Q: What does ωB97M-V//r2SCAN+rVV10 give for (cyclopentadienyl)tris(dimethylamido)hafnium adsorbed on a full inhibitor layer of pivalic acid (bound by tBuCOOH + OH* → C5H9O2* + H2O; 3.3 per nm²) on OH-terminated amorphous HfO$_{2}$ (6.7 OH nm⁻²) (supercell area of 1.19 nm²) (remark: not checked against measurements; one patch of a glass that a learned potential made)?
A: The ΔE$_{ads}$ for the molecularly adsorbed state (negative = stable) is -0.77 eV.

Q: What does HSE06-D3(BJ)//r2SCAN+rVV10 give for bis(ethylcyclopentadienyl)ruthenium adsorbed on a full inhibitor layer of CF3COOH (bound by CF3COOH + OH* → C2O2F3* + H2O; 3.4 per nm²) on OH-terminated amorphous SiO$_{2}$ (4.1 OH nm⁻²) (supercell area of 1.45 nm²) (remark: not checked against measurements; crowded by its periodic images; one patch of a glass that a learned potential made; the slab has a lower form)?
A: The ΔE$_{ads}$ for the molecularly adsorbed state (negative = stable) is -0.68 eV.

Task: estimate the RPBE//r2SCAN+rVV10 result for ethanethiol adsorbed on bare (111) face of copper (supercell area of 0.88 nm²) (remark: not checked against measurements).
Answer: ΔE$_{ads}$ for the molecularly adsorbed state (negative = stable) 0.07 eV

Q: What does r2SCAN+rVV10 give for bis(ethylcyclopentadienyl)ruthenium adsorbed on a full inhibitor layer of N,N-dimethylaniline (bound by PhNMe2 → C8H10N* + ½ H2; 1.9 per nm²), less one molecule per cell, on bare (0001) face of ruthenium (supercell area of 1.57 nm²) (remark: not checked against measurements)?
A: The ΔE$_{ads}$ for the molecularly adsorbed state (negative = stable) is -1.16 eV.

Q: What does ωB97M-V//r2SCAN+rVV10 give for H2O adsorbed on a full inhibitor layer of butanethiol (bound by BuSH + OH* → C4H9S* + H2O; 3.1 per nm²) on amorphous Ta2O5 with 4.7 OH per nm² (1.27 nm² cell) (remark: r2SCAN+rVV10 missed its lab check on layers' densities and losses; one patch of a glass that a learned potential made; the slab has a lower form)?
A: The ΔE$_{ads}$ for the molecularly adsorbed state (negative = stable) is -0.88 eV.

Q: What does ωB97M-V//r2SCAN+rVV10 give for CF3COOH adsorbed on a-Si$_{3}$N$_{4}$ with 4.3 NH$_{2}$/nm² and 4.3 NH/nm² (supercell area of 1.16 nm²) (remark: not checked against measurements; one patch of a glass that a learned potential made; the slab has a lower form)?
A: The ΔE$_{ads}$ for the molecularly adsorbed state (negative = stable) is -0.92 eV.

Q: What does optB88-vdW//r2SCAN+rVV10 give for tetrakis(dimethylamido)hafnium adsorbed on a full inhibitor layer of trimethoxy(propyl)silane (bound by Si(nPr)(OMe)3 + H* → SiC5H13O2* + CH4O; 1.8 per nm²) on TiN(111) terminated by a full O overlayer where the next N plane would sit, with one H per three O (supercell area of 1.62 nm²) (remark: not checked against measurements)?
A: The ΔE$_{ads}$ for the molecularly adsorbed state (negative = stable) is -1.22 eV.

Q: What does r2SCAN+rVV10 give for tetrakis(dimethylamido)zirconium adsorbed on a full inhibitor layer of acetic acid (bound by AcOH → C2H3O2* + ½ H2; 7.4 per nm²) on bare (110) face of tungsten (supercell area of 1.48 nm²) (remark: not checked against measurements)?
A: The ΔE$_{ads}$ for the molecularly adsorbed state (negative = stable) is -0.61 eV.

Q: What does r2SCAN+rVV10 give for MoO2Cl2 adsorbed on a full inhibitor layer of hexanethiol (bound by HexSH → C6H13* + S* + ½ H2; 2.6 per nm²), less one molecule per cell, on bare (110) face of molybdenum (supercell area of 1.54 nm²) (remark: not checked against measurements; the inhibitors move aside, over an unknown barrier)?
A: The ΔE$_{ads}$ for the molecularly adsorbed state (negative = stable) is -4.65 eV.

Q: What does optB88-vdW//r2SCAN+rVV10 give for bis(ethylcyclopentadienyl)ruthenium adsorbed on a full inhibitor layer of acetic acid (bound by AcOH + OH* → C2H3O2* + H2O; 5.4 per nm²), less one molecule per cell, on OH-terminated amorphous Al$_{2}$O$_{3}$ (7.2 OH nm⁻²) (supercell area of 1.11 nm²) (remark: not checked against measurements; includes a rearrangement of the surface; one patch of a glass that a learned potential made; the reference layer relaxed to a lower form; the slab has a lower form)?
A: The ΔE$_{ads}$ for the molecularly adsorbed state (negative = stable) is -1.16 eV.